Simulation summary

When Cs$_2$TlVSe$_4$ in No. 121 (-2.25% [110] uniaxial strain) is calculated with GLLB-SC, the computed smallest direct gap is 2.757 eV.